Relaxed structures from a DFT study of an O vacancy near the interface of SiO2 on Si0.75Ge0.25(110) strained to Si

They can include metastable forms and reference structures, such as a clean host or a free molecule. Learned potentials proposed many of the starting structures, and made any amorphous part.

A periodic cell (Ge24H6O72Si128), relaxed in r2SCAN:
230
Lattice="10.8886 0 0 0 11.5491 0 -0.1192 0.8476 31.2664" pbc="T T T"
Si 1.458 4.055 0.525
Si 1.442 0.273 0.609
Si 7.899 2.096 0.646
Si 7.921 6.057 0.621
Si 1.436 7.848 0.597
Si 2.69 9.84 0.681
Si 6.562 0.178 0.811
Si 2.838 2.162 0.753
Si 6.67 4.087 0.825
Si 2.803 5.969 0.754
Si 6.617 7.986 0.797
Si 7.991 9.882 0.763
Si 10.849 4.092 2.426
Si 10.85 0.264 2.498
Si 9.458 2.164 2.461
Si 9.452 6.009 2.452
Ge 10.868 7.933 2.525
Si 9.476 9.895 2.583
Si 3.942 9.882 2.683
Si 5.311 0.218 2.761
Si 4.019 2.161 2.754
Ge 5.383 4.1 2.8
Si 3.995 6.021 2.756
Ge 5.35 7.975 2.778
Si 1.212 0.258 4.534
Si 8.136 2.18 4.473
Si 1.253 4.147 4.467
Si 8.176 6.039 4.493
Si 6.756 0.278 4.601
Ge 2.591 2.191 4.621
Si 2.633 6.036 4.63
Si 1.267 7.938 4.587
Ge 2.618 9.892 4.636
Ge 8.162 9.895 4.592
Si 6.835 4.121 4.655
Si 6.796 7.941 4.654
Si 10.843 0.254 6.513
Ge 9.453 2.175 6.485
Ge 10.857 4.156 6.491
Si 4.063 6.052 6.522
Si 9.484 6.096 6.465
Si 10.852 7.989 6.545
Si 5.445 0.267 6.557
Ge 4.06 2.218 6.576
Si 5.458 4.154 6.558
Si 5.422 7.98 6.567
Si 4.068 9.907 6.563
Si 9.501 9.9 6.572
Ge 8.13 6.087 8.437
Ge 1.346 0.295 8.478
Si 6.79 0.292 8.491
Si 2.705 2.249 8.53
Si 8.128 2.216 8.481
Si 1.334 4.133 8.484
Si 6.776 4.129 8.496
Ge 2.717 6.077 8.498
Si 1.337 8.023 8.48
Si 6.753 8.032 8.52
Si 2.74 9.901 8.513
Si 8.15 9.926 8.499
Si 9.503 2.232 10.409
Si 0.007 4.13 10.43
Si 4.094 6.129 10.448
Ge 9.559 6.107 10.419
Si 9.529 9.946 10.418
Si -0.016 0.317 10.459
Ge 5.423 0.313 10.459
Si 4.026 2.25 10.466
Ge 5.437 4.169 10.473
Si 5.448 8.032 10.483
Si 0.035 8.065 10.45
Si 4.053 9.909 10.482
Si 8.164 2.253 12.348
Si 6.8 0.349 12.421
Si 2.722 2.252 12.412
Si 1.354 4.162 12.376
Si 6.81 4.157 12.431
Ge 2.714 6.126 12.384
Ge 8.167 6.115 12.419
Si 1.347 8.083 12.429
Si 6.774 8.056 12.439
Si 2.743 9.968 12.444
Ge 8.191 9.965 12.397
Si 1.38 11.873 12.38
Si 4.089 2.255 14.338
Ge 9.574 2.292 14.273
Si 0.06 4.227 14.338
Si 9.579 6.142 14.345
Si 5.477 4.148 14.363
Ge 4.145 6.144 14.368
Si 0.018 8.059 14.385
Si 5.464 8.122 14.401
Si 9.541 9.948 14.375
Si 4.073 10.012 14.424
Ge 0.075 11.861 14.388
Si 5.471 11.916 14.364
Si 1.516 4.165 16.203
Ge 8.14 6.172 16.249
Si 2.891 2.264 16.35
Ge 8.274 2.293 16.299
Si 6.816 4.189 16.296
Si 2.757 6.12 16.298
Si 8.169 10.018 16.274
Si 6.826 11.927 16.301
Ge 1.355 8.069 16.408
Si 6.754 8.139 16.379
Si 2.754 10.025 16.426
Si 1.426 11.973 16.383
Si 0.24 4.342 18.122
Si 9.567 6.08 18.136
Si 9.737 2.452 18.222
Si 5.453 4.098 18.199
Si 4.125 6.044 18.186
Si 9.525 10.09 18.185
Si 5.473 12.006 18.219
Si 5.324 8.047 18.323
Si 0.066 11.961 18.34
Si 3.992 2.284 18.427
Si 10.779 8.107 18.37
Si 4.086 10.134 18.407
O 8.687 2.849 19.44
O 8.643 5.596 19.431
O 8.56 10.174 19.527
O 6.399 4.167 19.585
O 1.026 4.593 19.583
O 3.275 6.002 19.617
O 6.465 11.852 19.56
O 6.214 7.732 19.713
O 3.251 10.497 19.828
O 0.935 11.805 19.755
Si 7.967 4.213 19.944
Si 7.461 10.929 20.415
Si 2.015 5.508 20.471
Si 0.514 8.183 20.661
Si 1.946 10.944 20.674
O 1.304 6.814 21.122
H 3.767 2.377 21.155
Si 6.177 8.241 21.228
O 1.253 9.562 21.185
O 6.71 9.766 21.271
H 10.111 8.166 21.381
O 8.177 4.198 21.538
O 8.171 11.91 21.5
O 2.542 4.575 21.729
O 4.67 8.287 21.85
O 2.265 11.924 22.011
Si 3.628 3.471 22.102
O 6.985 7.233 22.242
O 5.016 4.106 22.631
Si 7.688 0.842 22.95
O 6.586 2.026 22.872
Si 8.73 4.612 22.966
O 9.171 6.173 23.067
O 9.991 3.714 23.42
Si 4.414 8.396 23.433
Si 2.116 1.086 23.45
Si 8.058 7.293 23.465
O 3.068 2.611 23.594
Si 6.143 3.394 23.582
O 8.376 8.885 23.627
O 3.184 9.386 23.739
O 6.943 11.192 23.705
O 8.958 1.312 23.814
O 0.662 1.648 23.778
O 7.425 4.301 23.924
O 3.958 6.936 23.977
Si 10.143 2.311 24.215
O 5.753 8.937 24.203
Si 7.173 9.742 24.337
O 2.722 11.748 24.645
H 0.443 9.181 24.747
O 5.3 3.091 24.957
O 7.69 6.859 25.009
O 0.876 10.01 24.96
Si 2.483 10.158 24.97
Si 3.714 3.282 25.127
O 3.295 4.821 25.284
Si 3.271 6.451 25.349
O 1.73 6.938 25.537
O 10.078 2.585 25.803
O 7.592 9.986 25.875
O 10.114 7.193 26.091
O 3.094 2.419 26.297
O 8.954 4.895 26.333
Si 8.656 6.486 26.263
O 3.166 9.691 26.366
O 4.079 7.16 26.563
H 5.866 11.705 26.674
Si 0.679 7.043 26.78
Si 9.387 3.468 26.97
Si 6.59 10.484 27.052
Si 4.095 8.66 27.222
O 5.58 9.253 27.262
O 8.087 2.749 27.62
O 7.979 7.038 27.615
O 0.853 5.763 27.728
O 0.98 8.307 27.732
O 1.284 1.268 27.772
Si 2.579 2.213 27.827
O 10.422 3.631 28.204
O 7.419 10.759 28.406
O 2.169 3.645 28.456
O 9.795 11.96 28.539
O 3.733 1.505 28.708
Si 0.803 4.489 28.71
O 9.668 9.356 28.666
O 3.709 8.484 28.785
Si 7.441 3.299 29.008
O 7.508 4.897 28.951
Si 7.395 6.489 29.015
Si 0.357 9.129 28.974
Si 0.468 12.072 28.951
O 5.885 2.889 29.062
O 5.842 6.915 29.143
O 1.084 10.575 29.063
Si 8.879 10.719 29.059
Si 4.737 2.079 29.853
Si 4.691 7.782 29.882
O 8.271 2.799 30.313
O 0.651 4.885 30.264
O 8.285 7.002 30.278
O 0.612 1.281 30.372
O 0.535 8.428 30.417
O 5.449 0.924 30.731
O 8.796 10.806 30.662
O 3.866 3.036 30.816
O 3.769 6.803 30.767
O 5.426 8.902 30.789
H 3.519 10.721 30.807
H 5.576 4.934 30.976

A periodic cell (Ge24H6O72Si128, charge +1, net moment 1 μB), relaxed in HSE06:
230
Lattice="10.8886 0 0 0 11.5491 0 -0.1192 0.8476 31.2664" pbc="T T T"
Si 1.461 4.046 0.54
Si 1.442 0.264 0.633
Si 7.914 6.054 0.638
Si 1.436 7.845 0.614
Si 7.892 2.098 0.67
Si 2.689 9.833 0.707
Si 6.553 0.181 0.825
Si 2.836 2.153 0.771
Si 6.665 4.086 0.845
Si 2.801 5.965 0.758
Si 6.611 7.983 0.808
Si 7.977 9.883 0.772
Si 10.843 4.091 2.435
Si 10.841 0.261 2.51
Si 9.455 2.163 2.477
Si 9.447 6.005 2.464
Ge 10.86 7.93 2.536
Si 9.471 9.893 2.587
Si 3.939 9.879 2.702
Si 5.305 0.214 2.775
Si 4.021 2.156 2.767
Ge 5.379 4.1 2.818
Si 3.99 6.018 2.761
Ge 5.344 7.971 2.792
Si 1.204 0.256 4.54
Si 8.13 2.179 4.479
Si 1.248 4.149 4.469
Si 8.173 6.037 4.5
Si 6.753 0.277 4.607
Ge 2.582 2.189 4.626
Si 2.627 6.035 4.632
Si 1.262 7.935 4.594
Ge 2.611 9.891 4.65
Ge 8.158 9.893 4.596
Si 6.836 4.12 4.667
Si 6.795 7.937 4.662
Si 10.837 0.251 6.516
Ge 9.45 2.174 6.487
Ge 10.851 4.156 6.491
Si 4.062 6.052 6.518
Si 9.483 6.098 6.465
Si 10.847 7.989 6.547
Si 5.442 0.265 6.558
Ge 4.058 2.217 6.575
Si 5.454 4.155 6.561
Si 5.417 7.979 6.569
Si 4.068 9.906 6.568
Si 9.498 9.897 6.573
Ge 8.123 6.09 8.431
Ge 1.345 0.294 8.475
Si 6.789 0.292 8.485
Si 8.123 2.215 8.479
Si 2.7 2.25 8.528
Si 1.33 4.133 8.48
Si 6.773 4.128 8.493
Ge 2.713 6.078 8.491
Si 1.334 8.026 8.476
Si 6.748 8.035 8.518
Si 2.738 9.9 8.512
Si 8.146 9.926 8.496
Ge 5.417 0.312 10.449
Si 9.5 2.233 10.4
Si 0.001 4.13 10.421
Si 4.092 6.134 10.437
Ge 9.558 6.11 10.407
Si 0.033 8.07 10.442
Si 9.527 9.948 10.409
Si -0.021 0.318 10.45
Si 4.024 2.25 10.457
Ge 5.431 4.171 10.465
Si 5.444 8.034 10.479
Si 4.049 9.907 10.477
Si 8.158 2.256 12.334
Si 6.798 0.352 12.406
Si 2.71 2.254 12.395
Si 1.349 4.167 12.361
Si 6.81 4.159 12.417
Ge 2.708 6.131 12.369
Ge 8.164 6.12 12.405
Si 1.341 8.089 12.417
Si 6.769 8.059 12.432
Si 2.74 9.968 12.435
Ge 8.188 9.966 12.387
Si 1.377 11.871 12.367
Si 4.101 2.258 14.3
Ge 9.571 2.297 14.255
Si 0.051 4.236 14.316
Si 5.473 4.159 14.344
Ge 4.144 6.154 14.349
Si 9.577 6.152 14.328
Si 5.464 11.91 14.343
Si 0.021 8.063 14.372
Si 5.468 8.129 14.395
Si 9.535 9.944 14.365
Si 4.07 10.01 14.411
Ge 0.066 11.86 14.368
Si 1.497 4.194 16.184
Ge 8.151 6.189 16.24
Si 2.822 2.262 16.261
Ge 8.28 2.297 16.289
Si 6.835 4.199 16.252
Si 2.764 6.128 16.282
Si 8.177 10.01 16.272
Si 6.846 11.925 16.253
Ge 1.354 8.072 16.397
Si 6.747 8.145 16.379
Si 2.758 10.023 16.412
Si 1.403 11.947 16.37
Si 4.238 2.281 18.118
Si 0.239 4.35 18.112
Si 9.576 6.092 18.129
Si 9.738 2.461 18.21
Si 5.521 4.215 18.191
Si 4.103 6.078 18.189
Si 9.531 10.092 18.183
Si 5.542 11.891 18.201
Si 5.331 8.054 18.338
Si 0.062 11.969 18.332
Si 10.783 8.114 18.353
Si 4.062 10.113 18.411
O 8.692 2.863 19.423
O 8.669 5.608 19.429
O 8.595 10.165 19.539
O 6.499 11.805 19.545
O 6.431 4.208 19.577
O 1.059 4.568 19.555
O 3.274 5.991 19.616
O 6.203 7.732 19.724
O 0.96 11.841 19.727
O 3.254 10.542 19.818
Si 8.001 4.229 19.949
Si 7.494 10.903 20.433
Si 2.006 5.509 20.466
Si 0.502 8.193 20.644
Si 1.938 10.962 20.667
H 3.707 2.413 21.108
O 1.284 6.816 21.082
O 1.248 9.573 21.139
Si 6.184 8.228 21.248
O 6.734 9.746 21.27
H 10.108 8.18 21.372
O 8.21 4.195 21.532
O 8.178 11.907 21.502
O 2.524 4.589 21.729
O 4.68 8.289 21.86
O 2.244 11.939 21.998
Si 3.595 3.473 22.103
O 6.991 7.222 22.253
O 5.005 4.067 22.596
O 6.595 2.013 22.867
Si 7.693 0.828 22.958
Si 8.724 4.607 22.976
O 9.165 6.164 23.073
Si 2.098 1.086 23.448
O 9.97 3.701 23.441
Si 4.418 8.398 23.445
Si 8.057 7.282 23.486
O 3.053 2.613 23.569
Si 6.13 3.377 23.566
O 8.376 8.871 23.637
O 3.202 9.404 23.738
O 6.943 11.173 23.69
O 8.96 1.293 23.82
O 0.652 1.651 23.781
O 7.396 4.304 23.896
O 3.938 6.946 23.978
Si 10.131 2.3 24.235
O 5.764 8.921 24.203
Si 7.177 9.733 24.345
O 2.725 11.753 24.626
H 0.439 9.191 24.842
O 5.283 3.075 24.932
O 0.887 10.031 24.936
O 7.7 6.846 25.025
Si 2.491 10.164 24.97
Si 3.705 3.285 25.126
O 3.308 4.825 25.272
Si 3.273 6.456 25.359
O 1.733 6.924 25.569
O 10.06 2.569 25.818
O 7.593 9.998 25.873
O 10.12 7.163 26.111
O 3.077 2.423 26.286
O 8.941 4.876 26.34
Si 8.659 6.468 26.285
O 3.165 9.686 26.361
O 4.096 7.172 26.553
H 5.889 11.734 26.674
Si 0.681 7.032 26.81
Si 9.382 3.459 26.99
Si 6.599 10.506 27.053
Si 4.106 8.668 27.22
O 5.578 9.285 27.253
O 7.986 7.022 27.633
O 8.091 2.745 27.654
O 0.965 8.309 27.745
O 1.301 1.259 27.797
Si 2.587 2.215 27.829
O 0.861 5.768 27.767
O 10.43 3.634 28.204
O 7.435 10.77 28.399
O 2.173 3.645 28.45
O 9.812 11.956 28.561
O 3.758 1.522 28.693
Si 0.809 4.481 28.725
O 9.67 9.36 28.695
O 3.726 8.48 28.78
Si 7.446 3.301 29.038
O 7.514 4.895 28.974
Si 7.398 6.484 29.035
Si 0.356 9.128 28.994
Si 0.483 12.063 28.973
O 5.891 2.899 29.095
O 1.093 10.567 29.08
Si 8.883 10.725 29.073
O 5.847 6.912 29.155
Si 4.737 2.085 29.864
Si 4.694 7.778 29.887
O 8.273 2.807 30.344
O 0.66 4.856 30.282
O 8.28 6.995 30.3
O 0.627 1.264 30.395
O 0.539 8.431 30.435
O 5.442 0.932 30.747
O 8.771 10.813 30.671
O 3.846 3.023 30.824
O 3.76 6.81 30.769
O 5.424 8.891 30.803
H 3.524 10.719 30.84
H 5.565 4.931 31

A periodic cell (Ge24H6O72Si128), relaxed in HSE06:
230
Lattice="10.8886 0 0 0 11.5491 0 -0.1192 0.8476 31.2664" pbc="T T T"
Si 1.501 4.094 0.534
Si 1.483 0.324 0.635
Si 7.915 2.161 0.644
Si 7.948 6.098 0.635
Si 1.455 7.904 0.646
Si 2.845 6.034 0.697
Si 2.714 9.884 0.72
Si 6.578 0.233 0.807
Si 2.884 2.202 0.767
Si 6.678 4.143 0.837
Si 6.679 8.045 0.834
Si 8.029 9.955 0.781
Si -0.005 4.122 2.438
Si 10.869 0.302 2.506
Si 9.474 2.202 2.464
Si 9.477 6.029 2.465
Ge -0.006 7.96 2.56
Si 9.505 9.932 2.6
Si 4.015 6.053 2.725
Si 3.972 9.912 2.706
Si 5.334 0.251 2.766
Si 4.047 2.19 2.772
Ge 5.402 4.134 2.815
Ge 5.378 8.003 2.797
Si 1.221 0.273 4.538
Si 8.149 2.195 4.471
Si 1.269 4.163 4.475
Si 8.193 6.048 4.497
Si 6.771 0.292 4.604
Ge 2.602 2.203 4.628
Si 2.651 6.05 4.609
Si 1.282 7.948 4.605
Ge 2.63 9.906 4.646
Ge 8.173 9.907 4.598
Si 6.851 4.134 4.667
Si 6.815 7.947 4.672
Si 10.845 0.246 6.51
Ge 9.458 2.17 6.484
Ge -0.025 4.152 6.493
Si 4.07 6.044 6.509
Si 9.492 6.092 6.465
Si 5.452 0.26 6.553
Ge 4.066 2.21 6.581
Si 5.462 4.148 6.558
Si 5.426 7.972 6.572
Si 10.856 7.983 6.55
Si 4.077 9.9 6.567
Si 9.505 9.892 6.577
Ge 8.122 6.063 8.426
Ge 1.343 0.267 8.471
Si 6.788 0.267 8.484
Si 2.7 2.222 8.53
Si 8.122 2.191 8.473
Si 1.331 4.106 8.485
Si 6.77 4.102 8.494
Ge 2.713 6.052 8.484
Si 1.334 8 8.477
Si 6.745 8.008 8.524
Si 2.738 9.874 8.506
Si 8.143 9.899 8.496
Si 9.49 2.188 10.398
Si -0.007 4.083 10.422
Si 4.077 6.087 10.442
Ge 9.548 6.062 10.402
Si 0.022 8.023 10.435
Si 9.514 9.9 10.413
Si -0.033 11.819 10.441
Ge 5.408 11.815 10.445
Si 4.011 2.202 10.465
Ge 5.418 4.125 10.463
Si 5.433 7.986 10.483
Si 4.039 9.86 10.473
Si 8.141 2.193 12.328
Si 2.686 2.186 12.399
Si 1.326 4.099 12.37
Si 6.788 4.093 12.416
Ge 2.684 6.064 12.375
Ge 8.145 6.051 12.393
Si 1.316 8.023 12.412
Si 6.749 7.989 12.439
Si 2.719 9.899 12.424
Ge 8.167 9.897 12.39
Si 1.353 11.802 12.358
Si 6.783 11.836 12.403
Si 4.069 2.171 14.304
Ge 9.537 2.218 14.258
Si 5.439 4.071 14.337
Si 0.028 4.152 14.328
Si 9.547 6.061 14.316
Ge 0.027 11.776 14.349
Si 5.434 11.827 14.329
Ge 4.107 6.063 14.365
Si -0.013 7.978 14.361
Si 5.439 8.029 14.404
Si 4.047 9.919 14.395
Si 9.495 9.858 14.38
Si 1.471 4.096 16.203
Ge 8.112 6.05 16.218
Si 2.796 2.167 16.263
Ge 8.233 2.196 16.286
Si 6.768 4.088 16.264
Si 2.741 6.03 16.315
Si 8.092 9.9 16.268
Si 1.371 11.85 16.333
Si 6.781 11.826 16.256
Ge 1.319 7.97 16.375
Si 6.703 8.008 16.399
Si 2.723 9.923 16.379
Si 9.556 5.932 18.087
Si 4.139 2.169 18.205
Si 9.703 2.337 18.204
Si 5.47 4.092 18.225
Si 0.247 4.197 18.162
Si 9.437 9.974 18.168
Si 5.475 11.787 18.207
Si 4.05 5.956 18.263
Si 10.686 7.979 18.272
Si -0.011 11.819 18.258
Si 5.285 7.933 18.372
Si 4.014 9.975 18.38
H 3.219 2.166 19.38
O 8.66 2.747 19.411
O 8.614 5.496 19.37
O 6.454 11.723 19.528
O 6.41 4.083 19.583
O 1.084 4.338 19.598
O 8.56 10.12 19.558
O 0.879 11.605 19.624
O 3.203 5.868 19.672
O 6.126 7.688 19.786
O 3.146 10.299 19.756
Si 7.98 4.12 19.944
Si 0.329 7.949 20.549
Si 7.454 10.866 20.457
Si 1.966 5.326 20.553
Si 1.8 10.685 20.585
O 1.094 6.597 21.03
O 1.104 9.294 21.014
H 9.902 7.962 21.214
Si 6.131 8.203 21.31
O 6.691 9.716 21.297
O 8.264 4.136 21.507
O 8.108 11.901 21.508
O 2.476 4.584 21.898
O 1.996 11.519 21.945
O 4.643 8.265 21.959
O 6.978 7.215 22.293
O 4.978 4.004 22.586
O 3.077 2.159 22.69
Si 3.392 3.736 22.931
Si 7.703 0.835 22.994
O 6.616 2.015 22.981
Si 8.731 4.6 22.957
O 9.176 6.163 23.03
Si 2.08 0.997 23.187
O 9.981 3.72 23.446
Si 8.083 7.273 23.491
Si 6.104 3.407 23.604
Si 4.437 8.374 23.558
O 0.693 1.683 23.662
O 8.407 8.863 23.658
O 9.021 1.279 23.787
O 7.393 4.354 23.85
O 7.008 11.162 23.755
O 3.208 9.326 23.931
O 4.045 6.904 24.131
Si 10.197 2.293 24.185
O 5.809 8.925 24.236
Si 7.218 9.717 24.394
O 2.669 11.781 24.488
H 0.403 9.183 24.772
O 0.799 10.05 24.85
O 5.341 3.243 25.036
O 7.786 6.852 25.045
Si 2.394 10.262 24.969
Si 3.797 3.75 25.285
Si 3.509 6.7 25.647
O 10.106 2.561 25.785
O 1.92 7.026 25.766
O 7.591 9.948 25.946
O 3.791 5.177 26.07
O 10.235 7.195 26.113
O 3.084 2.685 26.283
O 9.05 4.908 26.341
Si 8.77 6.498 26.285
O 2.916 9.992 26.482
H 6.514 12.213 26.47
O 4.312 7.75 26.561
Si 0.761 7.087 26.893
Si 9.457 3.469 26.956
Si 6.742 10.865 26.991
O 5.356 10.117 27.248
Si 4.069 9.184 27.277
O 8.14 2.819 27.645
O 8.1 7.069 27.635
O 1.388 1.324 27.783
Si 2.648 2.33 27.794
O 0.867 5.815 27.85
O 0.986 8.352 27.855
O 10.492 3.628 28.189
O 7.505 10.943 28.409
O 2.205 3.687 28.564
O 9.891 12.065 28.568
O 3.816 1.601 28.656
O 9.689 9.47 28.72
Si 0.827 4.502 28.764
O 3.814 8.798 28.831
Si 7.487 3.383 29.017
O 7.465 4.98 28.963
Si 7.431 6.574 29.01
Si 0.363 9.217 29.05
Si 0.568 12.152 28.962
O 5.952 2.933 29.111
O 5.905 7.109 29.102
O 1.13 10.64 29.126
Si 8.941 10.858 29.087
Si 4.78 2.123 29.845
Si 4.744 7.952 29.857
O 8.327 2.917 30.332
O 0.622 4.873 30.323
O 8.308 7.039 30.303
O 0.699 1.35 30.393
O 0.5 8.531 30.503
O 5.47 0.956 30.734
O 3.778 6.953 30.685
O 8.828 10.935 30.69
O 3.91 3.05 30.842
O 5.484 8.988 30.85
H 3.551 10.759 30.856
H 5.569 5.018 31.001

A periodic cell (Ge24H6O72Si128, charge +2), relaxed in HSE06:
230
Lattice="10.8886 0 0 0 11.5491 0 -0.1192 0.8476 31.2664" pbc="T T T"
Si 1.461 4.046 0.542
Si 1.441 0.264 0.632
Si 7.911 6.053 0.639
Si 1.435 7.845 0.611
Si 7.889 2.097 0.668
Si 2.686 9.834 0.703
Si 6.552 0.18 0.823
Si 2.835 2.153 0.771
Si 6.662 4.085 0.842
Si 2.8 5.965 0.758
Si 6.61 7.983 0.808
Si 7.976 9.883 0.772
Si 10.841 4.091 2.434
Si 10.839 0.262 2.508
Si 9.454 2.164 2.474
Si 9.446 6.006 2.463
Ge 10.858 7.931 2.533
Si 9.47 9.893 2.586
Si 3.937 9.88 2.699
Si 5.302 0.214 2.772
Si 4.021 2.156 2.766
Ge 5.376 4.1 2.815
Si 3.989 6.019 2.761
Ge 5.341 7.973 2.791
Si 1.202 0.257 4.536
Si 8.127 2.179 4.474
Si 1.247 4.151 4.464
Si 8.17 6.039 4.496
Si 6.752 0.277 4.603
Ge 2.578 2.19 4.621
Si 2.624 6.037 4.629
Si 1.26 7.936 4.589
Ge 2.607 9.892 4.645
Ge 8.155 9.894 4.592
Si 6.835 4.121 4.661
Si 6.794 7.939 4.659
Si 10.833 0.253 6.511
Ge 9.448 2.175 6.481
Ge 10.848 4.158 6.484
Si 4.061 6.054 6.511
Si 9.482 6.1 6.459
Si 10.844 7.991 6.542
Si 5.438 0.267 6.551
Ge 4.056 2.219 6.567
Si 5.45 4.156 6.553
Si 5.414 7.982 6.564
Si 4.065 9.908 6.561
Si 9.496 9.899 6.568
Ge 8.118 6.093 8.422
Ge 1.344 0.295 8.467
Si 6.788 0.294 8.475
Si 8.119 2.217 8.472
Si 2.696 2.253 8.518
Si 1.328 4.136 8.47
Si 6.771 4.131 8.482
Ge 2.709 6.08 8.481
Si 1.333 8.028 8.468
Si 6.744 8.038 8.511
Si 2.735 9.901 8.505
Si 8.142 9.927 8.489
Si -0.024 0.319 10.441
Ge 5.413 0.311 10.436
Si 9.499 2.234 10.391
Si 4.025 2.251 10.444
Si -0.005 4.133 10.409
Si 4.088 6.139 10.427
Ge 9.557 6.113 10.394
Si 0.031 8.071 10.434
Si 9.526 9.95 10.401
Ge 5.426 4.175 10.453
Si 5.444 8.036 10.474
Si 4.046 9.906 10.47
Si 8.157 2.256 12.325
Si 1.341 4.173 12.347
Si 6.8 0.352 12.387
Si 2.696 2.256 12.374
Si 6.814 4.164 12.396
Ge 2.702 6.134 12.359
Ge 8.167 6.123 12.395
Si 1.33 8.094 12.415
Si 6.771 8.061 12.426
Si 2.736 9.967 12.429
Ge 8.19 9.965 12.382
Si 1.372 11.868 12.358
Ge 9.572 2.299 14.244
Si 4.116 2.262 14.253
Si 0.052 4.238 14.307
Si 5.472 4.167 14.319
Ge 4.142 6.162 14.336
Si 9.572 6.152 14.323
Si 5.458 11.903 14.318
Si 0.015 8.065 14.379
Si 5.473 8.129 14.391
Si 4.067 10.004 14.404
Si 9.522 9.954 14.37
Ge 0.064 11.86 14.363
Si 2.798 2.257 16.213
Si 1.492 4.211 16.18
Si 6.843 4.193 16.217
Ge 8.153 6.197 16.248
Si 6.843 11.951 16.219
Ge 8.298 2.301 16.293
Si 2.772 6.13 16.272
Si 8.169 10.01 16.29
Ge 1.352 8.072 16.402
Si 6.739 8.148 16.383
Si 2.766 10.018 16.411
Si 1.399 11.926 16.37
Si 4.445 2.275 17.843
Si 0.246 4.348 18.115
Si 9.581 6.092 18.136
Si 9.746 2.459 18.22
Si 5.552 4.263 18.2
Si 4.086 6.096 18.195
Si 9.536 10.093 18.194
Si 5.572 11.832 18.213
Si 0.069 11.969 18.34
Si 5.344 8.051 18.356
Si 10.787 8.112 18.357
Si 4.047 10.093 18.427
O 8.703 2.861 19.432
O 8.68 5.605 19.437
O 1.08 4.554 19.549
O 6.538 11.797 19.532
O 6.449 4.205 19.575
O 3.279 5.983 19.624
O 8.623 10.157 19.562
O 6.209 7.721 19.735
O 0.981 11.849 19.722
O 3.264 10.554 19.828
Si 8.021 4.227 19.968
Si 2.007 5.503 20.477
Si 7.518 10.895 20.454
Si 0.498 8.193 20.653
Si 1.942 10.966 20.682
H 3.707 2.427 21.102
O 1.279 6.812 21.073
O 1.252 9.573 21.129
Si 6.187 8.221 21.264
O 6.731 9.743 21.262
H 10.103 8.181 21.376
O 8.216 4.196 21.545
O 8.185 11.909 21.514
O 2.524 4.586 21.735
O 4.681 8.283 21.862
O 2.246 11.942 22
Si 3.596 3.471 22.119
O 7.001 7.218 22.257
O 5.012 4.061 22.594
O 6.602 2.013 22.87
Si 7.696 0.827 22.976
Si 8.729 4.608 22.996
O 9.171 6.164 23.079
O 9.973 3.695 23.448
Si 2.1 1.085 23.459
Si 8.063 7.282 23.499
Si 4.415 8.396 23.451
O 3.057 2.608 23.566
Si 6.133 3.374 23.575
O 8.376 8.873 23.639
O 3.202 9.407 23.734
O 6.94 11.167 23.687
O 8.963 1.289 23.835
O 0.653 1.649 23.781
O 7.396 4.305 23.904
O 3.932 6.944 23.978
Si 10.136 2.297 24.25
O 5.766 8.916 24.2
Si 7.176 9.731 24.354
O 2.734 11.75 24.627
O 5.283 3.07 24.935
H 0.416 9.214 24.928
O 0.886 10.047 24.924
O 7.702 6.845 25.031
Si 2.49 10.161 24.974
Si 3.708 3.285 25.139
O 3.31 4.823 25.268
Si 3.272 6.455 25.364
O 1.733 6.92 25.572
O 10.068 2.569 25.828
O 7.593 10.002 25.878
O 10.121 7.166 26.112
O 3.073 2.419 26.289
O 8.946 4.875 26.34
Si 8.663 6.467 26.293
O 3.161 9.675 26.36
O 4.1 7.168 26.554
H 5.887 11.735 26.679
Si 0.681 7.031 26.815
Si 9.383 3.46 26.998
Si 6.596 10.507 27.06
Si 4.107 8.663 27.224
O 5.576 9.283 27.248
O 7.988 7.023 27.638
O 8.089 2.745 27.653
O 0.965 8.312 27.743
O 1.296 1.258 27.798
Si 2.582 2.212 27.835
O 0.859 5.768 27.773
O 10.428 3.635 28.213
O 7.431 10.767 28.406
O 2.171 3.645 28.452
O 9.808 11.955 28.563
O 3.755 1.52 28.695
Si 0.808 4.481 28.731
O 9.668 9.359 28.694
O 3.725 8.477 28.781
Si 7.443 3.3 29.038
O 7.513 4.894 28.974
Si 7.398 6.483 29.038
Si 0.355 9.128 28.995
Si 0.478 12.062 28.974
O 5.888 2.898 29.094
O 1.09 10.567 29.084
Si 8.882 10.723 29.076
O 5.847 6.913 29.157
Si 4.736 2.084 29.864
Si 4.693 7.776 29.89
O 8.27 2.806 30.344
O 0.66 4.856 30.287
O 8.28 6.993 30.304
O 0.624 1.266 30.395
O 0.538 8.428 30.435
O 5.44 0.931 30.748
O 8.773 10.81 30.675
O 3.846 3.022 30.826
O 3.76 6.807 30.771
O 5.42 8.89 30.806
H 3.526 10.719 30.84
H 5.56 4.931 31
